DFT results

| compound | case | functional | remark | nuclear quadrupole coupling constant of ¹¹B [MHz] | local spin population from Voronoi analysis [electrons] |
|---|---|---|---|---|---|
| h-BN | pair made of a carbon-on-nitrogen substitution and a vacant boron site, at the measured lattice, charge -1, spin 1/2, about C1 symmetry, nucleus: B with 2 N at 1.40 to 1.45 Å and 1 C at 1.56 Å, 1.56 Å from the atom with the most spin | r²SCAN on HSE06 geometries | a lower, rearranged state exists | 4.02 | 0.063 |